- ordered GaI0.5Br0.5 (No. 12): HSE06+D3 shortest Br nearest-neighbour distance 2.561 Å, largest Br–ligand distance in the first coordination shell 2.561 Å
- TeBr (C2/m): r2SCAN+D3(BJ) shortest Br nearest-neighbour distance 2.569 Å, largest Br–ligand distance in the first coordination shell 2.937 Å